We ran r2SCAN+U on fenaksite (KNaFeSi4O10) and found that its Curie Weiss temperature is 7.9 K.
When Sr3NiGe2O8 [P-3m1] is calculated with r2SCAN+U, the Curie Weiss temperature is -22 K.